Calculated properties

When InB4N5 [I-4] is calculated with GFN1-xTB (tight binding), the mean electron mass is 0.69 m_e.
We ran rev-vdW-DF2 on CuCN [P6mm] (remark: doubtful: two programs disagree under rev-vdW-DF2) and found that its mean electron mass is 0.34 m_e.